Calculated properties

Crystal  Space group  System  Method  Remark  Result
alpha-Al2O3  R-3c  Y on Al's site next to interstitial O, charge -1, spin 1/2, about C1 symmetry, nucleus: O with 4 Al at 1.85 to 1.98 Å, 2.23 Å from the atom with the most spin  DD-PBE0 on HSE06 geometries  this charge is never the stable one  isotropic hyperfine interaction with the oxygen-17 nucleus -22.3 MHz; A_dip(¹⁷O) (A∥ = A_iso + 2A_dip) -5.84 MHz; ¹⁷O quadrupole coupling constant 2.16 MHz; spin density integrated over the atom's Voronoi cell 0.031 electrons
Ga-Zn-O in the amorphous phase (Ga:Zn at. ratio 5:1)  -  Ga atom (bonded to 4 O; 3.03 Å from the defect) at interstitial H (charge -1; as a hydroxyl; nearest metals Ga at 2.4 Å, Ga at 2.6 Å, Zn at 2.7 Å, Ga at 3.0 Å and Ga at 3.2 Å)  LAK on r²SCAN geometries  such values missed their lab check; a learned potential made the glass; metals trap two of the electrons; includes a lasting rearrangement of the glass  quadrupole interaction constant C_Q of the ⁷¹Ga nucleus -22.5 MHz
hydroxylated α-cristobalite SiO2(101) (single silanols, 4.9 OH/nm²)  -  band of the bend of OH bonded to Si (the highest in wavenumber of 3 such; one mode per cell) at the reacting site before the step Hf-O-H* + TiCl4 → Hf-O-TiCl3* + HCl (earlier: HfCl4 binds at O-H and loses Cl as HCl, then H2O replaces the grafted group's Cl with OH, releasing HCl (three times)), 1.6 nm² supercell  DFT (PBEsol)  not checked against measurements  infrared band strength per cell for out-of-plane polarisation 27 km/mol
h-BN  P63/mmc  C on B's site next to N on B's site, at the measured lattice, charge -1, atom: C with 3 N at 1.28 to 1.42 Å, part of the defect  r²SCAN ΔSCF  such values missed their lab check  C 1s XPS chemical shift vs. C on the N site (q = -1) 5.95 eV; C 1s initial-state CLS vs. C_N (q = -1) 6.46 eV; final-state screening term in ΔEB(C 1s) relative to C_N(q = -1) -0.51 eV
(V_O + F) complex near the interface of a HfO2/SiO2 stack on a Si(001) substrate  -  0.1 Å into amorphous SiO2 from interface 1, the upper Si(001) face against SiO2  HSE06 hybrid DFT  one site in one model; shallow levels aren't counted  stable charge state q for EF = EV (Si) 1 e; stable charge state at the Si CBM -1 e
HNMe2 adsorbed on bare monoclinic WO3(001)  -  molecularly adsorbed at 0.92 per nm²  r²SCAN+rVV10  -  Bader charge on the adsorbate (net, positive for electron loss) 0.15 e; vacuum-level change caused by the adsorbate -0.74 eV
silver (Ag)  Fm-3m, no. 225  iridium diffusion by exchange with a vacancy, replacing silver, with a silver-site vacancy as its partner  PBEsol on r²SCAN geometries  the same calculation in r2SCAN missed its lab check on differences between solutes  activation energy for diffusion including vacancy formation, thermal equilibrium vacancies 2.50 eV; diffusion activation energy at constant vacancy concentration 1.51 eV
gaseous SiCl3(NH3)  -  name: amminetrichlorosilicon  G0W0@ωB97X-D3(BJ)//ωB97X-D3(BJ)  not checked against measurements  EB of occupied level 1 (numbered from the HOMO, degenerate levels grouped) 8.1 eV; EB of occupied level 2 (numbered from the HOMO, degenerate levels grouped) 11.2 eV; EB of occupied level 3 (numbered from the HOMO, degenerate levels grouped) 11.4 eV; EB of occupied level 4 (numbered from the HOMO, degenerate levels grouped) 11.7 eV; EB of occupied level 5 (numbered from the HOMO, degenerate levels grouped) 11.7 eV; EB of occupied level 6 (numbered from the HOMO, degenerate levels grouped) 12.0 eV